Relaxed structures from a DFT study of the gas-phase ligand exchange NiCl2 + AlH(CH3)2 → NiHCl + Al(CH3)2Cl

They can include metastable forms and fragments. Learned potentials proposed many of the starting structures.

The products' complex (1 Al, 2 C, 2 Cl, 7 H and 1 Ni atoms, triplet), relaxed in ωB97X-D3(BJ):
13
pbc="F F F"
Ni -0.451 2.809 0.617
Cl 1.211 1.743 -0.511
Cl -1.446 0.905 1.362
Al 0.098 -0.193 0.051
C 1.254 -1.214 1.231
H 2.122 -1.624 0.686
H 1.643 -0.598 2.058
H 0.717 -2.068 1.679
C -0.827 -0.819 -1.536
H -1.413 -0.012 -2.006
H -0.12 -1.199 -2.292
H -1.525 -1.64 -1.298
H -1.262 3.909 -0.039

An intermediate (1 Al, 2 C, 2 Cl, 7 H and 1 Ni atoms, triplet), relaxed in ωB97X-D3(BJ):
13
pbc="F F F"
Ni 1.751 -1.418 1.105
Cl 2.603 -2.073 2.906
Cl 0.789 -1.993 -0.846
Al -0.084 0.045 -0.206
C 0.538 1.412 -1.437
H 0.357 2.425 -1.039
H 0.008 1.344 -2.403
H 1.616 1.325 -1.647
C -1.872 -0.233 0.496
H -1.912 -1.082 1.197
H -2.237 0.659 1.033
H -2.59 -0.44 -0.316
H 1.034 0.029 1.157

The reactants' complex (1 Al, 2 C, 2 Cl, 7 H and 1 Ni atoms, triplet), relaxed in ωB97X-D3(BJ):
13
pbc="F F F"
Ni -0.418 -0.515 -2.052
Cl -2.28 -0.389 -0.809
Cl -0.062 -1.74 -3.729
Al -0.477 -0.506 0.599
C 1.137 -0.062 -0.763
H 1.797 -0.628 -1.441
H 1.585 -0.281 0.228
H 1.292 1.018 -0.925
C -0.548 1.039 1.776
H -1.432 0.994 2.433
H 0.339 1.1 2.429
H -0.611 1.983 1.21
H -0.322 -2.014 1.044
